DFT results

lanthanum copper oxytelluride (space group No. 129); r2SCAN meta-GGA; mean atomic volume: 20.5 A^3/atom
As₂CsTe₂ThY₂ (space group No. 166); r2SCAN meta-GGA; mean atomic volume: 31.9 A^3/atom
ordered BaSc₂OsSn₀.₅Ge₀.₅ (space group No. 51); r2SCAN meta-GGA; mean atomic volume: 25.4 A^3/atom
O₂PdSc (space group No. 166); r2SCAN meta-GGA; mean atomic volume: 13.1 A^3/atom
KRh₂Sb₂ (space group No. 129); r²SCAN+rVV10; mean atomic volume: 22.1 A^3/atom
Y2NF3 (space group I-42d); r²SCAN0; mean atomic volume: 13.5 A^3/atom
O₁₂Si₅Ti (space group No. 5); r2SCAN meta-GGA; mean atomic volume: 13.3 A^3/atom
BaSrSc6Ti2Os6Sb2 (space group P4/nmm); r2SCAN meta-GGA; mean atomic volume: 21.1 A^3/atom